DFT results

Au<sub>2</sub>Y [I4/mmm, #139]
functional: r2SCAN
Drude plasma frequency in the a direction: 4.8 eV
plasma frequency ω<sub>p</sub> along c: 5.1 eV